Within hybrid DFT (HSE06), tetragonal Cr1 N2 Ti1 W2 in P4mm is found to have a computed bandgap energy of 0.00 eV.

monoclinic C<sub>5</sub>H<sub>6</sub>N<sub>4</sub>O in P2<sub>1</sub> was studied in r2SCAN+D3(BJ), where its computed bandgap energy equals 2.32 eV.